Simulation summary

According to harmonic transition-state theory on rev-vdW-DF2, SiBrI3_ads → SiI3_ads + Br_ads on silicon-terminated tetragonal MoSi2(112) (remark: this method missed its lab check on barriers) has a log10 of the forward rate constant in s⁻¹ (200 °C) of 10.7, a log10 of the forward rate constant in s⁻¹ (300 °C) of 11.1, a log10 of the forward rate constant in s⁻¹ (400 °C) of 11.4, a log10 of the backward rate constant in s⁻¹ (300 °C, per site at unit coverages) of -2.7 and a log10 of the reaction probability per collision from the gas (300 °C) of -0.1.
According to harmonic transition-state theory on RPBE//rev-vdW-DF2, the reaction CH2CHCHCO* → CHCHCHCO* + H* on Rh(111) has a log10 of the forward rate constant in s⁻¹ (200 °C) of 6.9, a log10 of the forward rate constant in s⁻¹ (300 °C) of 7.9, a log10 of the forward rate constant in s⁻¹ (400 °C) of 8.7, a log10 of the backward rate constant in s⁻¹ (300 °C, per site at unit coverages) of 8.0 and a log10 of the reaction probability per collision from the gas (300 °C) of -0.1.
According to harmonic transition-state theory on r²SCAN+rVV10//rev-vdW-DF2, the reaction CH3CH2CH2* → CH3CH2CH* + H* on Ni/Si-terminated NiSi(111) (remark: the same calculation in rev-vdW-DF2 missed its lab check on barriers; the barrier may be too low, as DFT didn't follow the whole path) has a log10 of the forward rate constant in s⁻¹ (200 °C) of -0.4, a log10 of the forward rate constant in s⁻¹ (300 °C) of 1.9, a log10 of the forward rate constant in s⁻¹ (400 °C) of 3.5 and a log10 of the backward rate constant in s⁻¹ (300 °C, per site at unit coverages) of 1.7.
According to harmonic transition-state theory on optB88-vdW//rev-vdW-DF2, loss of one H atom from adsorbed CH3C(CH)OH to the surface, forming CH3C(CH)O* and H*, on Si-terminated NiSi2(111) (remark: the same calculation in rev-vdW-DF2 missed its lab check on barriers) has a log10 of the forward rate constant in s⁻¹ (200 °C) of 6.1, a log10 of the forward rate constant in s⁻¹ (300 °C) of 7.1, a log10 of the forward rate constant in s⁻¹ (400 °C) of 7.9 and a log10 of the backward rate constant in s⁻¹ (300 °C, per site at unit coverages) of 0.2.
At the harmonic transition-state theory on rev-vdW-DF2 level, the elementary step H2O* + Cl* ⟶ HCl* + OH* on Al-terminated γ-phase TiAl(110) (remark: this method missed its lab check on barriers; a lower minimum lies just before the saddle) shows a log10 of the forward rate constant in s⁻¹ (200 °C, per site at unit coverages) of 7.4, a log10 of the forward rate constant in s⁻¹ (300 °C, per site at unit coverages) of 8.1 and a log10 of the forward rate constant in s⁻¹ (400 °C, per site at unit coverages) of 8.5.
At the harmonic transition-state theory on RPBE//rev-vdW-DF2 level, the formation of Ta(HBr)(NH)Br2* from Ta(NH2)Br3* on the N-terminated (10-11) facet of ε-phase TaN (remark: only an estimate, as no saddle converged) shows a log10 of the forward rate constant in s⁻¹ (200 °C) of -2.6, a log10 of the forward rate constant in s⁻¹ (300 °C) of 0.2, a log10 of the forward rate constant in s⁻¹ (400 °C) of 2.2 and a log10 of the backward rate constant in s⁻¹ (300 °C) of 5.8.
According to harmonic transition-state theory on optB88-vdW//rev-vdW-DF2, IrF6* dissociation to IrF5* + F* on F/Ir(111) with an initial coverage of 5.8 F atoms/nm² (A = 1.03 nm²) (remark: the same calculation in rev-vdW-DF2 missed its lab check on clean surfaces' barriers; may be too fast, as any rise to the separated fragments isn't counted) has a log10 of the forward rate constant in s⁻¹ (200 °C) of 9.6, a log10 of the forward rate constant in s⁻¹ (300 °C) of 10.2, a log10 of the forward rate constant in s⁻¹ (400 °C) of 10.6 and a log10 of the reaction probability per collision from the gas (300 °C, if the layer doesn't block it) of 0.0.
At the harmonic transition-state theory on rev-vdW-DF2 level, the surface reaction Al(CH3)2Cl2_ads → Al(CH3)Cl2_ads + CH3_ads on Al3Ti(110), Al termination (remark: this method missed its lab check on barriers) shows a log10 of the forward rate constant in s⁻¹ (200 °C) of 2.1, a log10 of the forward rate constant in s⁻¹ (300 °C) of 4.0, a log10 of the forward rate constant in s⁻¹ (400 °C) of 5.4 and a log10 of the backward rate constant in s⁻¹ (300 °C, per site at unit coverages) of 0.7.
At the harmonic transition-state theory on optB88-vdW//rev-vdW-DF2 level, H* + W(OH)Cl4* → H2O* + WCl4* on Si-terminated tetragonal WSi2(112) (remark: the same calculation in rev-vdW-DF2 missed its lab check on barriers; the surface itself rearranges; a lower path, on which other bonds change too, may exist; a much lower path may exist; only an estimate, as no saddle converged; a reactant or product has no intact minimum; further bonds break past the saddle) shows a log10 of the forward rate constant in s⁻¹ (200 °C, per site at unit coverages) of -17.8, a log10 of the forward rate constant in s⁻¹ (300 °C, per site at unit coverages) of -12.4 and a log10 of the forward rate constant in s⁻¹ (400 °C, per site at unit coverages) of -8.6.
At the harmonic transition-state theory on rev-vdW-DF2 level, the transfer of one hydrogen atom from adsorbed Mo(NH3)F4 to the Mo/N-terminated β-Mo2N(001) surface to leave adsorbed Mo(NH2)F4 (remark: this method missed its lab check on barriers) shows a log10 of the forward rate constant in s⁻¹ (200 °C) of 2.6, a log10 of the forward rate constant in s⁻¹ (300 °C) of 4.2, a log10 of the forward rate constant in s⁻¹ (400 °C) of 5.4 and a log10 of the backward rate constant in s⁻¹ (300 °C, per site at unit coverages) of -0.2.
At the harmonic transition-state theory on optB88-vdW//rev-vdW-DF2 level, the reaction TiBr4* → TiBr3* + Br* on N/Ti-terminated TiN(100) (remark: the same calculation in rev-vdW-DF2 missed its lab check on barriers) shows a log10 of the forward rate constant in s⁻¹ (200 °C) of 2.9, a log10 of the forward rate constant in s⁻¹ (300 °C) of 4.7, a log10 of the forward rate constant in s⁻¹ (400 °C) of 5.9, a log10 of the backward rate constant in s⁻¹ (300 °C, per site at unit coverages) of 9.8 and a log10 of the reaction probability per collision from the gas (300 °C) of 0.0.
At the harmonic transition-state theory on RPBE//rev-vdW-DF2 level, the dissociation of adsorbed CH3C(C)CHC(CH2)CH3 into adsorbed CH3C(C)CHC(CH)CH3 and H on Ru(0001) shows a log10 of the forward rate constant in s⁻¹ (200 °C) of 10.6, a log10 of the forward rate constant in s⁻¹ (300 °C) of 11.1, a log10 of the forward rate constant in s⁻¹ (400 °C) of 11.4 and a log10 of the backward rate constant in s⁻¹ (300 °C, per site at unit coverages) of 5.8.
At the harmonic transition-state theory on r²SCAN+rVV10//rev-vdW-DF2 level, the reaction HI* + O* → OH* + I* on Al/Sc-terminated Al3Sc(111) (remark: the same calculation in rev-vdW-DF2 missed its lab check on barriers) shows a log10 of the forward rate constant in s⁻¹ (200 °C, per site at unit coverages) of 10.4, a log10 of the forward rate constant in s⁻¹ (300 °C, per site at unit coverages) of 10.6, a log10 of the forward rate constant in s⁻¹ (400 °C, per site at unit coverages) of 10.8 and a log10 of the backward rate constant in s⁻¹ (300 °C, per site at unit coverages) of 4.7.
At the harmonic transition-state theory on r²SCAN+rVV10//rev-vdW-DF2 level, the reaction Cu(P(CH3)3)(acac)* → Cu(acac)* + P(CH3)3* on Al-terminated θ-CuAl2(001) (acac: acetylacetonate) (remark: the same calculation in rev-vdW-DF2 missed its lab check on barriers; a bond is so stretched that an adsorbate may be little more than its pieces; the barrier may be far too high, as the path may not begin at the reactant's lowest pose) shows a log10 of the forward rate constant in s⁻¹ (200 °C) of 3.5, a log10 of the forward rate constant in s⁻¹ (300 °C) of 5.1 and a log10 of the forward rate constant in s⁻¹ (400 °C) of 6.2.
According to harmonic transition-state theory on r²SCAN+rVV10//rev-vdW-DF2, the elementary step SiFI3* → SiI3* + F* on the Ni-terminated (100) surface of δ-Ni2Si (axes b < a < c) (remark: the same calculation in rev-vdW-DF2 missed its lab check on barriers; only an estimate, as no saddle converged; further bonds break past the saddle) has a log10 of the forward rate constant in s⁻¹ (200 °C) of 8.3, a log10 of the forward rate constant in s⁻¹ (300 °C) of 9.1, a log10 of the forward rate constant in s⁻¹ (400 °C) of 9.7, a log10 of the backward rate constant in s⁻¹ (300 °C, per site at unit coverages) of 2.3 and a log10 of the reaction probability per collision from the gas (300 °C) of 0.0.
According to harmonic transition-state theory on RPBE//rev-vdW-DF2, the elementary step SiH3OC(CH3)(CHC(CH3)(O))(ads) → acac(ads) + SiH3(ads) on the Co(0001) surface (acac: acetylacetonate) (remark: a lower, chelated state may have been missed; the path may rise further; it probably has a faster way to split; only an estimate, as no saddle converged; further bonds break past the saddle; the reactant is unbound in this method, so this means little) has a log10 of the forward rate constant in s⁻¹ (200 °C) of 13.0, a log10 of the forward rate constant in s⁻¹ (300 °C) of 13.1 and a log10 of the forward rate constant in s⁻¹ (400 °C) of 13.1.